First-principles data

SrMnO<sub>2</sub> (space group Pmmn) | r2SCAN+U | density 5.09 g/cm³